{"formula": "monoclinic Sr8RhAu2", "sg": "C2/m", "case": "Pt on the Au site (Pt_Au), 1 in every 6 substituted", "xc": "GGA-PBEsol", "substitutional energy [eV]": -0.22}
{"formula": "monoclinic cesium diuranate", "sg": "C2/m", "xc": "HSE06 hybrid DFT", "theoretical largest energy gap near the Fermi level [eV]": 3.526, "theoretical highest occupied to lowest unoccupied eigenvalue gap [eV]": 3.526}
{"formula": "monoclinic MnTe2S6", "sg": "C2/m", "case": "two-dimensional (2D) nanosheet, 2 layers thick", "xc": "HSEsol", "theoretical energy band gap [eV]": 0.17}
{"formula": "1T-hafnium disulfide", "case": "Ni on the Hf site (Ni_Hf), 1 in every 9 substituted", "experimental value": "undoped HfS2 (P-3m1): band gap 1.9 eV", "xc": "r²SCAN+rVV10", "theoretical largest energy gap near the Fermi level [eV]": 0.543, "theoretical highest occupied to lowest unoccupied eigenvalue gap [eV]": 0.543}